Simulation summary

* single N-for-O substitution in amorphous-phase Ga2O3, for EF at the conduction band minimum and ½N2 and ½O2 reservoirs, at the oxygen site formerly bound to gallium at 1.81, 1.89 and 1.90 Å: HISS (remark: a learned potential made the glass; not checked against measurements, and a related check on crystals missed; one site in one model) E_f (q = +1) 6.75 eV, E_f (q = -1) 3.05 eV
* electron-attachment-induced fragmentation of vapor-phase SOF3 into SOF2⁻ and neutral F: ωB97M-V//ωB97X-D3(BJ) (remark: not checked against measurements) thermodynamic threshold (T = 0 K) -0.19 eV
* CH3-terminated a-SiO2 (a proxy for SiOCH, with Si-CH3 and OH coverages of 2.8 and 1.4 nm⁻², respectively) holding the species formed in O-H* + MoF6 → O-MoF5* + HF, H2 adsorbed, surface cell area 1.45 nm²: transition-state theory on rev-vdW-DF2//r²SCAN+rVV10 (remark: not checked against measurements; one patch of a glass that a learned potential made; the slab may have a lower form) Arrhenius activation energy of molecular desorption at 250 °C 0.02 eV, log10(k_des/s⁻¹) for molecular desorption at 150 °C 12.1, log10(k_des/s⁻¹) for molecular desorption at 250 °C 12.2, log10(k_des/s⁻¹) for molecular desorption at 350 °C 12.2, log10(k_des/s⁻¹) for molecular desorption at 450 °C 12.2
* free pair of neutral boron and rhenium atoms, lowest potential curve found, separated-atom asymptote set to zero: scalar-relativistic r²SCAN (remark: not checked against measurements; lacks spin-orbit coupling, which matters here) pair interaction energy at an interatomic distance of 0.7 Å 188.9 eV, pair interaction energy at an interatomic distance of 0.8 Å 111.1 eV, pair interaction energy at an interatomic distance of 0.9 Å 65.99 eV, pair interaction energy at an interatomic distance of 1 Å 39.06 eV, pair interaction energy at an interatomic distance of 1.1 Å 22.26 eV, pair interaction energy at an interatomic distance of 1.2 Å 11.67 eV
* V_O + S near the interface of a-Al2O3 on a-InGaZn4O7, distance from interface 1 into the amorphous Al2O3: 0.1 Å: DFT-HSE06 (remark: one site in one model; a nearby site is lower; a lower state of another sort isn't counted; a lower structure may be missing; the defect moves or rebonds away from this site; its depth differs with its charge; not checked against measurements) binding energy of S relative to a free S atom (positive if bound), charge state +2 before and after binding 2.33 eV, binding energy with respect to atomic S (positive = exothermic binding) at EF = EV of amorphous InGaZn4O7 3.98 eV, binding energy Eb referenced to an isolated S atom, positive for a bound state, for the Fermi level at the middle of the amorphous InGaZn4O7 band gap 2.33 eV
* splitting of CH2NC* into CH2* + CN* on the mixed aluminum/iridium-terminated IrAl(110) surface: optB88-vdW//rev-vdW-DF2 (remark: not checked against measurements) energy change of the surface reaction, each species adsorbed on its own 0.07 eV
* tetragonal (P42/nmc) Hf0.5Zr0.5O2 with Lu on 12.5% of the cation sites and compensating vacancies on 3.12% of the O sites, stress-free, one quasi-random Hf14Zr14Lu4O62 cell: r²SCAN+rVV10 (remark: this method missed its lab check) mean static dielectric constant at fixed strain 30.8, lowest principal static dielectric constant at constant strain 24.9, intermediate principal static dielectric constant (strain-clamped) 32.3, highest principal component of the static clamped-strain permittivity 35.0
* gas-phase dissociation tBuBr → CH3CBrCH3 + CH3, parent molecule: tert-butyl bromide: PBE0-D3(BJ)//ωB97X-D3(BJ) (remark: not checked against measurements) BDE at 0 K 3.54 eV